DFT results

strontium gallium sulfide (SrGa₂S₄) (Cccm); DD-RSH-CAM with spin-orbit coupling; theoretical lowest direct band-to-band transition energy minus band gap in DD-RSH-CAM 0.10 eV